First-principles data

Task: estimate the r²SCAN result for VMo2Al (Ama2, #40).
Answer: imaginary part of the interband dielectric function at 0.5 eV 90, imaginary part of the interband dielectric function at 0.75 eV 72, imaginary part of the interband dielectric function at 1 eV 60, imaginary part of the interband dielectric function at 1.25 eV 47, imaginary part of the interband dielectric function at 1.5 eV 37 and imaginary part of the interband dielectric function at 2 eV 30

Task: estimate the r²SCAN result for Sc5Ni4Au (P4/mmm, #123).
Answer: imaginary part of the interband dielectric function at 3 eV 11 and imaginary part of the interband dielectric function at 5 eV 10

Task: estimate the r²SCAN result for MgCu2In (P63/mmc, #194).
Answer: imaginary part of the interband dielectric function at 3 eV 16 and imaginary part of the interband dielectric function at 5 eV 3.9

Task: estimate the r²SCAN result for Pt8Zn2As (P4/mmm, #123).
Answer: imaginary part of the interband dielectric function at 0.5 eV 69, imaginary part of the interband dielectric function at 0.75 eV 37, imaginary part of the interband dielectric function at 1 eV 28, imaginary part of the interband dielectric function at 1.25 eV 43, imaginary part of the interband dielectric function at 1.5 eV 52 and imaginary part of the interband dielectric function at 2 eV 32

Q: What does r²SCAN give for La2Ni2Ga (P4/mbm, #127)?
A: The imaginary part of the interband dielectric function at 3 eV is 13 and the imaginary part of the interband dielectric function at 5 eV is 7.7.

Q: What does r2SCAN+rVV10 give for stannite Cu2HgGeTe4 (I-42m)?
A: The imaginary part of the interband dielectric function at 3 eV is 13 and the imaginary part of the interband dielectric function at 5 eV is 8.7.

Q: What does r2SCAN+rVV10 give for BaN (C2/m, #12)?
A: The imaginary part of the interband dielectric function at 0.5 eV is 25, the imaginary part of the interband dielectric function at 0.75 eV is 11, the imaginary part of the interband dielectric function at 1 eV is 6.9, the imaginary part of the interband dielectric function at 1.25 eV is 4.3, the imaginary part of the interband dielectric function at 1.5 eV is 3.2 and the imaginary part of the interband dielectric function at 2 eV is 3.1.

Q: What does r²SCAN give for Mg2Rh5B2Sb (P4/mbm, #127)?
A: The imaginary part of the interband dielectric function at 0.5 eV is 40, the imaginary part of the interband dielectric function at 0.75 eV is 31, the imaginary part of the interband dielectric function at 1 eV is 40, the imaginary part of the interband dielectric function at 1.25 eV is 26, the imaginary part of the interband dielectric function at 1.5 eV is 22 and the imaginary part of the interband dielectric function at 2 eV is 19.

Task: estimate the r²SCAN result for ordered Mg4In0.5Ga2.5 (I-4, #82).
Answer: imaginary part of the interband dielectric function at 3 eV 7.0 and imaginary part of the interband dielectric function at 5 eV 1.7

Task: estimate the r²SCAN result for BaMg2Ag4Zn (R-3m, #166).
Answer: imaginary part of the interband dielectric function at 3 eV 5.1 and imaginary part of the interband dielectric function at 5 eV 2.9

Q: What does r²SCAN give for Y2Ir3Si (R-3m, #166)?
A: The imaginary part of the interband dielectric function at 0.5 eV is 46, the imaginary part of the interband dielectric function at 0.75 eV is 60, the imaginary part of the interband dielectric function at 1 eV is 41, the imaginary part of the interband dielectric function at 1.25 eV is 29, the imaginary part of the interband dielectric function at 1.5 eV is 25 and the imaginary part of the interband dielectric function at 2 eV is 22.

Task: estimate the r²SCAN result for Sc2HfAl6 (P6/mmm, #191).
Answer: imaginary part of the interband dielectric function at 3 eV 22 and imaginary part of the interband dielectric function at 5 eV 10

Task: estimate the r²SCAN result for Mg6RhAu5 (Cmmm).
Answer: imaginary part of the interband dielectric function at 0.5 eV 74, imaginary part of the interband dielectric function at 0.75 eV 44, imaginary part of the interband dielectric function at 1 eV 30, imaginary part of the interband dielectric function at 1.25 eV 24, imaginary part of the interband dielectric function at 1.5 eV 19 and imaginary part of the interband dielectric function at 2 eV 16

Task: estimate the r²SCAN result for MnCoNi2 (P4/mmm, #123).
Answer: imaginary part of the interband dielectric function at 3 eV 15 and imaginary part of the interband dielectric function at 5 eV 6.2

Q: What does r2SCAN+rVV10 give for Ba7Bi2SbO2 (I4/mmm, #139)?
A: The imaginary part of the interband dielectric function at 3 eV is 8.6 and the imaginary part of the interband dielectric function at 5 eV is 6.7.

Q: What does r²SCAN give for SrYMgIn (P4mm, #99)?
A: The imaginary part of the interband dielectric function at 0.5 eV is 33, the imaginary part of the interband dielectric function at 0.75 eV is 35, the imaginary part of the interband dielectric function at 1 eV is 36, the imaginary part of the interband dielectric function at 1.25 eV is 25, the imaginary part of the interband dielectric function at 1.5 eV is 22 and the imaginary part of the interband dielectric function at 2 eV is 15.

Task: estimate the r²SCAN result for Ba3Ir3In (Cmcm, #63).
Answer: imaginary part of the interband dielectric function at 0.5 eV 32, imaginary part of the interband dielectric function at 0.75 eV 32, imaginary part of the interband dielectric function at 1 eV 21, imaginary part of the interband dielectric function at 1.25 eV 18, imaginary part of the interband dielectric function at 1.5 eV 18 and imaginary part of the interband dielectric function at 2 eV 15

Q: What does r²SCAN give for Sr2NiB10 (Pbam)?
A: The imaginary part of the interband dielectric function at 0.5 eV is 4.6, the imaginary part of the interband dielectric function at 0.75 eV is 2.6, the imaginary part of the interband dielectric function at 1 eV is 3.7, the imaginary part of the interband dielectric function at 1.25 eV is 7.3, the imaginary part of the interband dielectric function at 1.5 eV is 15 and the imaginary part of the interband dielectric function at 2 eV is 18.

Task: estimate the r²SCAN result for Cu3Au8Al2 (C2/m, #12).
Answer: imaginary part of the interband dielectric function at 0.5 eV 124, imaginary part of the interband dielectric function at 0.75 eV 73, imaginary part of the interband dielectric function at 1 eV 48, imaginary part of the interband dielectric function at 1.25 eV 31, imaginary part of the interband dielectric function at 1.5 eV 22 and imaginary part of the interband dielectric function at 2 eV 14

Q: What does r²SCAN give for Sc6ZnP2 (P-62m)?
A: The imaginary part of the interband dielectric function at 0.5 eV is 25, the imaginary part of the interband dielectric function at 0.75 eV is 17, the imaginary part of the interband dielectric function at 1 eV is 21, the imaginary part of the interband dielectric function at 1.25 eV is 22, the imaginary part of the interband dielectric function at 1.5 eV is 23 and the imaginary part of the interband dielectric function at 2 eV is 15.

Q: What does r²SCAN give for Zr3SiC (Cmcm)?
A: The imaginary part of the interband dielectric function at 3 eV is 12 and the imaginary part of the interband dielectric function at 5 eV is 8.9.

Q: What does r²SCAN give for Ta5V (Cmcm)?
A: The imaginary part of the interband dielectric function at 3 eV is 20 and the imaginary part of the interband dielectric function at 5 eV is 11.

Q: What does r²SCAN give for ThRhGa (P-62m, #189)?
A: The imaginary part of the interband dielectric function at 0.5 eV is 78, the imaginary part of the interband dielectric function at 0.75 eV is 54, the imaginary part of the interband dielectric function at 1 eV is 38, the imaginary part of the interband dielectric function at 1.25 eV is 29, the imaginary part of the interband dielectric function at 1.5 eV is 27 and the imaginary part of the interband dielectric function at 2 eV is 19.

Q: What does r2SCAN+rVV10 give for TaNb2S6 (C2/m, #12)?
A: The imaginary part of the interband dielectric function at 3 eV is 4.0 and the imaginary part of the interband dielectric function at 5 eV is 8.8.